Calculated properties

As measured, ZnS (F-43m) has a = 5.406 Å (zincblende). According to optB86b-vdW, zinc-blende ZnS has a unit-cell parameter a of 5.403 Å.